Compound & System & Theory & Remark & Result \\
\hline
3-atom ruthenium cluster supported on β-Si$_3$N$_4$(10$\bar{1}$0) bearing 4.5 NH$_2$ and 4.5 NH per square nanometre & unreacted with the surface & r²SCAN+rVV10 & this method missed its lab check; may include a change of the surface itself; rests on an intact structure that is metastable against reacting with the surface & energy of the heaped or upright form less the flat-lying form 0.05 eV \\
reaction Al(EtCp)Cl* → Al(EtCp)* + Cl* on Al/Ir-terminated IrAl(110) & - & harmonic transition-state theory on rev-vdW-DF2 & this method missed its lab check on barriers & log10 of the forward rate constant in s⁻¹ (200 °C) -0.6; log10 of the forward rate constant in s⁻¹ (300 °C) 1.5; log10 of the forward rate constant in s⁻¹ (400 °C) 3.1; log10 of the backward rate constant in s⁻¹ (300 °C, per site at unit coverages) 6.1 \\